DFT results

HSE06 on r²SCAN geometries run on amorphous In-Ga mixed oxide with a molar In-to-Ga ratio of 1:1, In atom (bonded to 5 O; to 6 O without the defect; 3.89 Å from the defect) at an O vacancy (charge 0; the missing O was bonded to 4 In; nearest metals In at 1.7 Å, In at 2.1 Å, In at 2.5 Å, In at 2.6 Å and Ga at 3.8 Å) (remark: such values missed their lab check, which had only other elements; a learned potential made the glass; includes a lasting rearrangement of the glass) finished: quadrupole coupling C_Q of ¹¹⁵In = 371 MHz
HSE06 on r²SCAN geometries run on non-crystalline InGaZnO4, In atom (bonded to 6 O; 3.93 Å from the defect) at an O vacancy (charge 0; the missing O was bonded to 1 In and 3 Zn; nearest metals In at 1.5 Å, Zn at 2.0 Å, Zn at 2.1 Å, Zn at 2.2 Å and Ga at 3.9 Å) (remark: such values missed their lab check, which had only other elements; a learned potential made the glass) finished: quadrupole coupling C_Q of ¹¹⁵In = -120 MHz
HSE06 on r²SCAN geometries run on amorphous In-Ga-Zn oxide (In:Ga:Zn = 3:1:2), In atom (bonded to 6 O; 3.53 Å from the defect) at interstitial H (charge -1; as H on metal; nearest metals Zn at 1.7 Å, In at 1.9 Å, In at 2.8 Å, Zn at 3.0 Å and Zn at 3.2 Å) (remark: such values missed their lab check, which had only other elements; a learned potential made the glass; usually not the lowest form at this charge; includes a lasting rearrangement of the glass) finished: quadrupole coupling C_Q of ¹¹⁵In = 90 MHz
LAK on r²SCAN geometries run on amorphous In-Ga-Zn oxide (In:Ga:Zn = 3:1:1), In atom (bonded to 6 O at 2.06 to 2.40 Å), defect-free, quenched sample 3 (remark: such values missed their lab check, which had only other elements; a learned potential made the glass) finished: quadrupole coupling C_Q of ¹¹⁵In = -239 MHz
r2SCAN run on a-InGaZnO (In:Ga:Zn = 10:1:1), In atom (bonded to 4 O at 2.03 to 2.10 Å), pristine structure from quench run 3 (remark: such values missed their lab check, which had only other elements; a learned potential made the glass) finished: quadrupole coupling C_Q of ¹¹⁵In = -113 MHz, field-gradient asymmetry η = 0.87
HSE06 on r²SCAN geometries run on non-crystalline In2O3, In atom (bonded to 6 O at 2.11 to 2.29 Å), pristine structure from quench run 1 (remark: such values missed their lab check, which had only other elements; a learned potential made the glass; the sign means little, as η is near 1) finished: quadrupole coupling C_Q of ¹¹⁵In = -142 MHz
r2SCAN run on a-InGaZnO (In:Ga:Zn = 2:1:1), In atom (neighbours O at 2.06, 2.16, 2.17 and 2.21 Å; H at 1.78 Å; nearest metal Zn at 3.09 Å; 1.78 Å from the defect) at interstitial H (charge -1; as H on metal; nearest metals In at 1.8 Å, In at 2.3 Å, Zn at 2.4 Å, Zn at 3.0 Å and Zn at 3.1 Å) (remark: such values missed their lab check, which had only other elements; a learned potential made the glass; usually not the lowest form at this charge) finished: quadrupole coupling C_Q of ¹¹⁵In = 198 MHz, field-gradient asymmetry η = 0.72
r2SCAN run on amorphous In-Ga oxide (In:Ga = 3:1), In atom (bonded to 4 O; 3.08 Å from the defect) at an O vacancy holding one H (charge -1; as H on metal; the missing O was bonded to 3 In and 1 Ga; nearest metals In at 2.1 Å, Ga at 2.2 Å, In at 2.5 Å, In at 2.7 Å and In at 3.7 Å) (remark: such values missed their lab check, which had only other elements; a learned potential made the glass; it may ionize in a larger cell; metals trap two of the electrons, and in HSE06 such forms are almost never as stable as charge +1) finished: quadrupole coupling C_Q of ¹¹⁵In = -232 MHz, field-gradient asymmetry η = 0.47
r2SCAN run on a-InGaZnO (In:Ga:Zn = 5:1:3), In atom (bonded to 5 O at 2.05 to 2.33 Å), pristine structure from quench run 3 (remark: such values missed their lab check, which had only other elements; a learned potential made the glass) finished: quadrupole coupling C_Q of ¹¹⁵In = -306 MHz, field-gradient asymmetry η = 0.15
LAK on r²SCAN geometries run on a-InGaZnO (In:Ga:Zn = 5:1:6), In atom (bonded to 6 O; 3.30 Å from the defect) at interstitial H (charge -1; as H on metal; nearest metals Zn at 1.9 Å, In at 2.0 Å, In at 2.2 Å, Zn at 3.2 Å and Ga at 3.3 Å) (remark: such values missed their lab check, which had only other elements; a learned potential made the glass; usually not the lowest form at this charge) finished: quadrupole coupling C_Q of ¹¹⁵In = 188 MHz
HSE06 on r²SCAN geometries run on a-InGaZnO (In:Ga:Zn = 4:1:1), In atom (bonded to 6 O; 3.97 Å from the defect) at interstitial H (charge -1; as a hydroxyl; nearest metals Ga at 2.5 Å, Zn at 2.7 Å, In at 2.7 Å, Zn at 3.1 Å and In at 3.2 Å) (remark: such values missed their lab check, which had only other elements; a learned potential made the glass; it may ionize in a larger cell; metals trap two of the electrons, and in HSE06 such forms are almost never as stable as charge +1) finished: quadrupole coupling C_Q of ¹¹⁵In = -243 MHz
LAK on r²SCAN geometries run on amorphous In-Ga-Zn oxide (In:Ga:Zn = 4:2:3), In atom (bonded to 5 O; to 6 O without the defect; 2.60 Å from the defect) at an O vacancy (charge +2; the missing O was bonded to 2 In and 2 Ga; nearest metals Ga at 2.3 Å, In at 2.3 Å, Ga at 2.6 Å, In at 2.6 Å and In at 3.4 Å) (remark: such values missed their lab check, which had only other elements; a learned potential made the glass; the sign means little, as η is near 1) finished: quadrupole coupling C_Q of ¹¹⁵In = -298 MHz
HSE06 on r²SCAN geometries run on a-InGaZnO (In:Ga:Zn = 1:1:2), In atom (bonded to 6 O at 2.12 to 2.48 Å), pristine structure from quench run 2 (remark: such values missed their lab check, which had only other elements; a learned potential made the glass) finished: quadrupole coupling C_Q of ¹¹⁵In = -115 MHz
HSE06 on r²SCAN geometries run on a-InGaZnO (In:Ga:Zn = 2:1:3), In atom (bonded to 5 O; 3.57 Å from the defect) at an O vacancy (charge 0; the missing O was bonded to 1 In, 2 Ga and 1 Zn; nearest metals Ga at 1.5 Å, In at 1.9 Å, Zn at 2.0 Å, Ga at 2.4 Å and In at 3.2 Å) (remark: such values missed their lab check, which had only other elements; a learned potential made the glass) finished: quadrupole coupling C_Q of ¹¹⁵In = 205 MHz
r²SCAN with semicore states run on amorphous In-Zn mixed oxide with a molar In-to-Zn ratio of 1:1, In atom (bonded to 6 O at 2.09 to 2.52 Å), pristine structure from quench run 2 (remark: such values missed their lab check, which had only other elements; a learned potential made the glass) finished: quadrupole coupling C_Q of ¹¹⁵In = -243 MHz